Computed values

| formula | symmetry | system | functional | remark | result |
|---|---|---|---|---|---|
| tetragonal Co<sub>2</sub>MoTiGe<sub>2</sub> | P-4m2, no. 115 | (201)-oriented surface, no spin | r2SCAN+rVV10 | may be polar | surface energy γ 2.82 J/m2 |
| cubic Mn<sub>2</sub>WTi | Fm-3m, no. 225 | (331)-oriented surface, no spin | r²SCAN | - | work function φ 4.26 eV |